compound; symmetry; method; lowest ω_opt(Γ) (< 0 if imaginary) [1/cm]
W3MoSi8; P2/m; PET-MAD-S 1.6 (machine-learned potential); 143.9